Computed values

An O atom (bonded to 1 In and 2 Ga; 3.32 Å from the defect) at interstitial H (charge +1; as a hydroxyl; nearest metals Zn at 2.4 Å, In at 2.6 Å, In at 2.7 Å, Ga at 2.9 Å and In at 3.4 Å) in amorphous InGaZnO4 of low density (5.53 g/cm³) was studied in LAK on r²SCAN geometries (remark: such values missed their lab check; a learned potential made the glass; includes a lasting rearrangement of the glass), where its quadrupole coupling C_Q of ¹⁷O equals 5.41 MHz.